DFT results

KNbO3 in No. 148, (10-11) facet, d_slab = 9.1 Å by HSEsol -> VBM depth below vacuum 6.97 eV
YCu4Zn2 in No. 139, (100) facet, d_slab = 12.7 Å by r2SCAN+SOC (remark: doubtful: it includes the strain energy of another functional's geometry) -> surface energy per unit area 1.55 J/m2